DFT results

Calculations on Nb3Ni5Sb5 (niobium nickel antimonide) (C2) with hybrid DFT (HSE06) (remark: doubtful: it includes the strain energy of another functional's geometry) yield an E_f of -0.42 eV/atom.
With MACE-MPA-0 (machine-learned potential), we obtain for CaH2PbO2Br2 (Cm) an E_f of -1.68 eV/atom.
Calculations on YInO3 (yttrium indium oxide) (Pnma) with MACE-MPA-0 (machine-learned potential) yield an E_f of -2.67 eV/atom.
With PET-OMat-S (machine-learned potential), we obtain for the Zr-Cd-Au compound Zr2CdAu (P21/m) an E_f of -0.31 eV/atom.
With DFT (r2SCAN), we obtain for the Rh-Cu-Al compound RhCu3Al6 (P3m1) an E_f of -0.45 eV/atom.
Calculations on Nb2Ti3ZrSc2C8 (C2/m) with r2SCAN+rVV10 yield an E_f of -0.88 eV/atom.
Calculations on NaLiCuF6 (P312) with DFT (PBEsol) yield an E_f of -1.92 eV/atom.
With r2SCAN+rVV10, we obtain for PdNb2Te5Se (Cm) an E_f of -0.52 eV/atom.
Calculations on Sr2AlBiO6 (I4/m) with r2SCAN+rVV10 yield an E_f of -2.56 eV/atom.
With PET-OMAD-S+D3(BJ) (machine-learned potential), we obtain for Bi5SbSe3Te6 (Cm) an E_f of -0.26 eV/atom.
Calculations on Y2Pt6P (C2/m) with DFT (r2SCAN) yield an E_f of -1.07 eV/atom.
With r2SCAN+rVV10, we obtain for a sheet of Hf2Zr3S7Se3 (Cm) (1 layer) an E_f of -1.71 eV/atom.
Calculations on the Fe-Co compound Fe4Co3 (R-3m) with BEEF-vdW (remark: doubtful: it includes the strain energy of another functional's geometry) yield an E_f of -0.06 eV/atom.
With r2SCAN+D3(BJ)-ATM, we obtain for the Ca-Ag-Bi compound CaAgBi (Pnma) an E_f of -0.65 eV/atom.
With r2SCAN+D4, we obtain for Sr2CN2F2 (P-3m1) an E_f of -2.42 eV/atom.
With PET-MAD-S 1.6 (machine-learned potential), we obtain for Sr2Ag2ZrS5 (strontium silver zirconium sulfide) (C2/m) an E_f of -1.60 eV/atom.
Calculations on TaNbNi10 (P-1) with PET-OMat-S (machine-learned potential) yield an E_f of -0.20 eV/atom.
Calculations on Sr2Bi2Cu2S4TeSe (Amm2) with DFT (r2SCAN) yield an E_f of -0.96 eV/atom.
With SevenNet-l3i5 (machine-learned potential), we obtain for Hf2Ti2CrN4 (Cm) an E_f of -1.35 eV/atom.
With SG4, we obtain for ZrTaC (zirconium tantalum carbide) (C2/m) (remark: doubtful: it includes the strain energy of another functional's geometry) an E_f of -0.62 eV/atom.
With DFT (PBEsol), we obtain for InGa3Al2N6 (indium gallium aluminum nitride) (R3) an E_f of -0.80 eV/atom.
Calculations on Li3AlGa2O6 (lithium aluminum gallium oxide) (Cm) with DFT (PBEsol) yield an E_f of -2.09 eV/atom.
With SCAN+rVV10, we obtain for Ni3Al (Pmmn) (remark: doubtful: it includes the strain energy of another functional's geometry) an E_f of -0.43 eV/atom. When Ni3Al (Pm-3m) is measured, the formation enthalpy is -153.1 kJ/mol, or -0.3967 eV/atom.
With hybrid DFT (HSE06), we obtain for Sr8Te3Se3 (C2/m) (remark: doubtful: it includes the strain energy of another functional's geometry) an E_f of -1.74 eV/atom.
With GAM, we obtain for PdPtSi4 (palladium platinum silicide) (Fdd2) (remark: doubtful: it relaxed to a cell whose proportions differ from the given one's by over 8%) an E_f of -0.12 eV/atom.
With TM, we obtain for Mg4PdPtH8 (magnesium palladium platinum hydride) (Cmmm) (remark: doubtful: it includes the strain energy of another functional's geometry) an E_f of -0.26 eV/atom.
Calculations on the Ca-Nb-Ir-Pt compound Ca2Nb4IrPt3 (Amm2) with PET-OMAD-S (machine-learned potential) (remark: doubtful: it relaxed to a cell whose proportions differ from the given one's by over 8%) yield an E_f of -0.36 eV/atom.
With r2SCAN+rVV10, we obtain for the Mn-Co-Al compound Mn4CoAl5 (P4/mmm) (remark: doubtful: it includes the strain energy of another functional's geometry) an E_f of -0.38 eV/atom.
Calculations on a 2D sheet of TaWS4 (tantalum tungsten sulfide) (Pmmn) (1 layer) with rVV10 yield an E_f of -0.93 eV/atom.
With DFT (r2SCAN), we obtain for LaScLu2S6 (Pmn21) an E_f of -2.29 eV/atom.
Calculations on TaPd2Au6 (C2/m) with MS-B86bl (remark: doubtful: it includes the strain energy of another functional's geometry) yield an E_f of -0.16 eV/atom.
Calculations on Zr3CrO (zirconium chromium oxide) (Cmcm) with DFT (r2SCAN) yield an E_f of -1.05 eV/atom.